NaInHfF6 (space group P312) (+3% biaxial strain in the (10-10) plane, other dimensions held) was studied in AK13, where its hole effective mass m_h* harmonically averaged over directions equals 2.307 mₑ.